Simulation summary

- orthorhombic KLi2BO3 (Pnma): DFT (r2SCAN) stiffness coefficient c11 71.9 GPa, stiffness coefficient c12 28.9 GPa, stiffness coefficient c13 45.5 GPa, stiffness coefficient c22 74.3 GPa, stiffness coefficient c23 48.6 GPa, stiffness coefficient c33 89.8 GPa
- monoclinic Hg2In2PaI6 (C2/m): hybrid DFT (HSE06) theoretical E_gap 2.56 eV
- NiAsTe4 (P2/m): r2SCAN+rVV10 DOS at EF with SOC 0.55 per eV per atom
- monoclinic BiCdSe2Cl (C2/m): hybrid DFT (HSE06) theoretical Eg^dir 1.99 eV, theoretical SOC-corrected band gap 1.62 eV, theoretical direct gap Eg,dir with spin-orbit coupling included 1.62 eV